Calculated properties

Al2TaNbO8 (space group Cm); MACE-MPA-0 (machine-learned potential); shear sound speed (polycrystalline) 3.777 km/s; θ_D^el 545.5 K
monoclinic Au2SbAsO8 (space group No. 5); MACE-MPA-0+D3(BJ) (machine-learned potential) (remark: doubtful: it relaxed to a cell whose proportions differ from the given one's by over 8%); shear sound speed (polycrystalline) 1.108 km/s; θ_D^el 145.0 K
monoclinic ordered SiSe1.5S0.5 (space group No. 5); SevenNet-l3i5+D3(BJ) (machine-learned potential); shear sound speed (polycrystalline) 2.150 km/s; θ_D^el 245.6 K
triclinic Zn4Si3GeN8 (space group No. 1); MACE-MPA-0 (machine-learned potential); shear sound speed (polycrystalline) 4.574 km/s; θ_D^el 682.1 K
monoclinic FeRu2Co3Ni6 (space group No. 8); MACE-MPA-0 (machine-learned potential); shear sound speed (polycrystalline) 3.242 km/s; θ_D^el 475.4 K
cubic ordered Hf0.75Ti0.25N (space group No. 221); DFT (LDA); shear sound speed (polycrystalline) 3.868 km/s; θ_D^el 579.5 K
monoclinic Co10AgPd3 (space group No. 6); EAM (force field); shear sound speed (polycrystalline) 2.454 km/s; θ_D^el 353.3 K
triclinic Si3GeC2O2S2 (space group No. 1); MACE-MPA-0 (machine-learned potential); shear sound speed (polycrystalline) 3.578 km/s; θ_D^el 460.0 K
BaSrLaRuO6 (space group R3); MACE-MPA-0 (machine-learned potential); shear sound speed (polycrystalline) 2.599 km/s; θ_D^el 347.3 K
rhombohedral Ga2ScAlO6 (space group No. 146); MACE-MPA-0 (machine-learned potential); shear sound speed (polycrystalline) 4.140 km/s; θ_D^el 637.1 K
rhombohedral Mg8Te3SSe4 (space group No. 166); DFT-PBEsol; shear sound speed (polycrystalline) 2.993 km/s; θ_D^el 352.4 K
orthorhombic NaLiMg2V2O8 (space group No. 38); CHGNet 0.3.0 (machine-learned potential); shear sound speed (polycrystalline) 2.843 km/s; θ_D^el 416.3 K
monoclinic In3Al3AsP2Bi3 (space group No. 8); PET-OMat-S+D3(BJ) (machine-learned potential); shear sound speed (polycrystalline) 2.088 km/s; θ_D^el 225.2 K
cubic Co (space group No. 225); DFT-PBEsol; shear sound speed (polycrystalline) 3.577 km/s; θ_D^el 543.6 K; vs observed: Debye temperature 410 K (cubic); Co (P63/mmc): transverse speed of sound 3.1 km/s (293 K)
cubic Ca6AsNSb2 (space group No. 225); WC; shear sound speed (polycrystalline) 3.103 km/s; θ_D^el 342.4 K
rhombohedral Ga2AlInS6 (space group No. 146); PET-MAD-S 1.6 (machine-learned potential); shear sound speed (polycrystalline) 2.742 km/s; θ_D^el 344.6 K